| Formula | Space group | System | Theory | Remark | Result |
|---|---|---|---|---|---|
| YScGa2O4Se2 | I4mm | - | RPA@r²SCAN | - | ΔH_f -2.5 eV atom⁻¹ |
| SrCuIrGe2 | I-4m2, tetragonal | - | DFT-PBEsol | without LO-TO splitting | highest phonon wavenumber at q = 0 (without LO–TO splitting) 231 1/cm |
| CaZrHf2O7 | C2, monoclinic | +2% equibiaxial strain in (001) | DFT (LDA) | - | calculated E_g^dir 4.467 eV |
| LaNiZnGe | R3m, rhombohedral | - | OFR2 | - | V/N 19 Å³ per atom |
| ZrNiP | P-6m2, hexagonal | - | DFT-PBEsol | - | resistivity ρ at 300 K 39 μΩ-cm |
| InGa2Al2As5 | Cm, monoclinic | - | DFT-PBEsol | - | calculated electronic band gap 0.7 eV |
| Mg2NiAg | Fm-3m, cubic | - | MACE-MPA-0 (machine-learned potential) | - | lowest q = 0 optical phonon frequency ν_opt (minus sign if imaginary) 95.74 1/cm |
| InGa3Te2Se2 | R3m, rhombohedral | +0.5% equibiaxial strain in (0001) | HSE06+D3(BJ) | - | calculated E_g^dir 0.733 eV; energy difference ΔE with respect to the unstrained lattice 0.415 meV atom⁻¹; average in-plane stress (tensile positive) 0.485 GPa |
| BaMg3Te4 | Pm-3m, cubic | - | DFT-HSE06 | - | calculated E_g^dir 0.501 eV |
| Ti2SnN | R-3m | - | MS-PBEl | - | ΔH_f -1.0 eV atom⁻¹ |
| Hg2AgAlS4 | I-42m | - | DFT-PBEsol | without LO-TO splitting | highest phonon wavenumber at q = 0 (without LO–TO splitting) 416 1/cm |
| Zr2CS | R3m, rhombohedral | - | DFT-HSE06 | doubtful: it includes the strain energy of another functional's geometry | ΔH_f -1.5 eV atom⁻¹ |